| Formula | Space group | System | Functional | Result |
|---|---|---|---|---|
| ReMoS₄ | P2₁/m | pressure: 8 GPa | r2SCAN+rVV10 | N(E) within ~0.4 eV of EF 0.268 states/eV per atom |
| MnTiF6 | R-3 | - | PBEsol+SOC | magnetic moment 0.62 μB/atom |
| Mg₂Pb₄Se₅Te | P3̄m1 | constrained to the Pb₄Cd₂Se₅Te lattice | DFT-r2SCAN | G_VRH 26.86 GPa; Hill Young's modulus EH 67.97 GPa; elastic stiffness constant C11 77.67 GPa; elastic stiffness constant C12 31.21 GPa; elastic stiffness constant C13 34.10 GPa |
| IrMn₃Ti₂Hf₂ | Pmmm | biaxially strained by +0.8% in the (100) plane | MACE-MPA-0 (machine-learned potential) | energy difference ΔE with respect to the unstrained lattice 1.714 meV/atom; direction-averaged in-plane stress σip (positive for tension) 2.247 GPa |